Simulation summary

At the r2SCAN level, La₂C₂F (space group C2/c) shows a density of states at the Fermi energy of 0.23 per eV per atom.
At the r2SCAN level, triiron nitride (space group C222₁) shows an ε_2^inter(0.5 eV) of 52, an ε_2^inter(0.75 eV) of 44, an ε_2^inter(1 eV) of 34, an ε_2^inter(1.25 eV) of 32, an ε_2^inter(1.5 eV) of 29 and an ε_2^inter(2 eV) of 24.
According to r²SCAN+U, PuCoO₄ (space group Cmmm) has a density of states at the Fermi level with spin-orbit coupling of 0.15 per eV per atom.
At the r²SCAN+rVV10 level, Cs3Al2P3 (space group P21/m) shows a mean atoms-in-molecules (AIM) basin volume for Cs of 35.4 Å3, a mean atoms-in-molecules (AIM) basin volume for Al of 6.6 Å3 and a mean atoms-in-molecules (AIM) basin volume for P of 38.2 Å3.
According to r²SCAN+U, WBe₂TlF₈ (space group R-3) has a ΔE_f of -2.92 eV/atom.
At the r2SCAN level, BiCu₅Sc₁₂ (space group Immm) shows an electric field gradient V_zz at Bi of 9.86 ×10²¹ V/m², a Bi quadrupolar asymmetry parameter η_Q of 0.79, a Bi NQCC (absolute value) of 101 MHz and a highest NQR transition frequency for Bi of 15.9 MHz.
At the r²SCAN shifted to the HSE06 gap level, V₂RuKO₈ (space group C2/m) shows a long-wavelength refractive index of 2.20, an optical dielectric constant of 4.84, a refractive index at 589 nm of 2.45, a zero-frequency electronic birefringence Δn(0) of 0.079, a refractive-index anisotropy at 589 nm of 0.240 and an E_onset (direct absorption, α = 1/μm) of 2.25 eV.
At the r2SCAN level, Al₂NiTi (space group P4/mmm) shows a mean Bader charge on titanium atoms of 0.75 e, a mean Bader charge on nickel atoms of -2.09 e and a mean Bader charge on aluminum atoms of 0.67 e.